compound, space group, system, theory, remark, result
NbRh4Al5, "P4/mmm, #123", "(110) surface plane, 6.3 Å thick film", r²SCAN+D3(BJ), doubtful: it includes the strain energy of another functional's geometry, surface energy 2.5 J/m2
Cd4HfSnO8, P2/m, "neutral O vacancy (next to 4 Cd and 1 Sn), 28-atom cell", hybrid DFT (HSE06), -, calculated widest gap near the Fermi level 1.231 eV; calculated gap between filled and empty levels 1.231 eV
Sr2PtI, -, "(010) film, about 9 Å thick (on the ordered crystal's own axes)", SOGGA, -, density of states within about 0.2 eV of the Fermi level 0.456 states/eV per atom
B2 NiMn, Pm-3m, -, DFT (r2SCAN), -, net moment 2.4 μB/atom
Y2AuIn8, "Cmmm, #65", "La(Y) defect, 1-in-6 replacement", PET-OMat-S (machine-learned potential), -, substitution energy -0.4 eV
HfZrPd2Cu2Al2, P-4m2, -, r²SCAN+SOC, -, density of states within about 0.4 eV of the Fermi level 0.389 states/eV per atom
Cu2BSe3, "Cmc21, #36", "(100) surface plane, 16.4 Å thick film", BEEF-vdW, -, work function 5.5 eV
BeO, "P42/mnm, #136", "Si(Be) defect, 1-in-16 replacement", SOGGA11, -, median energy of the optical transitions 12.42 eV
V3Co, Pm-3n, "Pd substituting for Co, 1 in 8", DFT (PBEsol), -, substitution energy 0.3 eV
Mg4Pt4Zn3In, "P-43m, #215", -, HISS, -, calculated band gap 0.0 eV
La2Ni2GeAs, "P-6m2, #187", "Ca(La) defect, 1-in-8 replacement", DFT (PBEsol), -, substitution energy 0.7 eV
TiMo4S8Se2, -, "Fe(Mo) defect (site 2 of 4) in a sheet, 1-in-8 replacement", hybrid DFT (HSE06), -, calculated widest gap near the Fermi level 0.453 eV; calculated gap between filled and empty levels 0.429 eV
NbVS4, "C2/m, #12", -, SevenNet-0 (machine-learned potential), doubtful: it includes the strain energy of another functional's geometry, energy of mixing from NbS2 and VS2 in the P63/mmc structure 14.59 meV/atom
Mo3Co2NiSi3, "P3m1, #156", "(11-20) surface plane, 7.6 Å thick film", PET-OMat-S (machine-learned potential), -, surface energy 1.9 J/m2
TiMo2Ga2, "P4/mbm, #127", "(100) surface plane, 10.0 Å thick film", hybrid DFT (HSE06), doubtful: it includes the strain energy of another functional's geometry, surface energy 2.9 J/m2
ordered PbSe0.4Te0.6, "I4/mmm, #139", -, mBEEF, -, calculated smallest direct gap 0.741 eV
Zr7TiO4, P3m1, -, DFT (r2SCAN), -, volume 16 Å³/atom
L12-ordered CoPt3, -, "Ti(Pt) defect, 1-in-24 replacement", HSE12s, -, density of states within about 0.4 eV of the Fermi level 0.487 states/eV per atom; spin polarisation near the Fermi level -12.21 %; largest spin moment on one atom 2.675 μB
SrPt3Si2, P63/mmc, "Ir substituting for Pt (7-fold site), 1 in 18", DFT (r2SCAN), -, substitution energy 0.4 eV
SrCo2GeN, "Cmcm, #63", "(100) surface plane, 3.9 Å thick film", hybrid DFT (HSE06), -, calculated band gap 0.0 eV
Al, "I4/mmm, #139", "Pb(Al) defect, 1-in-36 replacement", PET-OMat-S (machine-learned potential), -, substitution energy 1.5 eV
TiPd4, "I4/m, #87", -, PET-MAD-S 1.6 (machine-learned potential), without LO-TO splitting, top optical phonon 197 cm-1
Sr2MgBi2, "Cmc21, #36", "(110) surface plane, 18.8 Å thick film", optB88-vdW, -, calculated smallest direct gap 0.516 eV
Zr3Ga3Al, "C2/m, #12", "(001) surface plane, 12.6 Å thick film", DFT (r2SCAN), -, mean distance to the nearest neighbour 2.628 Å; distance between the film's outermost nuclei 10.98 Å; shortest distance between two atoms 2.473 Å
ScHfGa6, "P4/mmm, #123", "V(Ga)^0 defect (next to 8 Ga and 4 Sc), 32-atom supercell, referenced to the pure elements", MACE-MPA-0 (machine-learned potential), -, defect formation energy 0.8 eV
SrTiF6, -, "(110) surface slab, ca. 9 Å thick, in the ordered crystal's own setting, outermost F sites occupied by Cl", DFT (r2SCAN), -, electron affinity 5.2 eV
Pt8Sn, "I4/mmm, #139", "(001) surface plane, 4.0 Å thick film", r²SCAN+SOC, -, density of states within about 0.2 eV of the Fermi level 1.150 states/eV per atom
CoPt5Ni4, "P4/mmm, #123", "(110) surface plane, 7.6 Å thick film", hybrid DFT (HSE06), -, calculated band gap 0.0 eV
AuRhGeS4, "Imma, #74", -, DFT (PBEsol), -, hole mass (harmonic mean over directions) 0.557 m_e
CrPt4PdP, P4/mmm, "Ir substituting for Pt, 1 in 16", DFT (r2SCAN), -, density of states within about 0.4 eV of the Fermi level 0.631 states/eV per atom; spin polarisation near the Fermi level 65.18 %; net spin moment of the cell 13.07 μB; largest spin moment on one atom 3.397 μB
Fr2NaAgS2, "C2/m, #12", -, hybrid DFT (HSE06), -, mean electron mass 0.36 m_e
Ba3SrNb2O9, "P-3m1, #164", "Sc(Ba) defect (12-fold site), 1-in-9 replacement", PET-OMat-S (machine-learned potential), doubtful: the cell's symmetry or starting geometry may have kept it from a lower structure, substitution energy 1.4 eV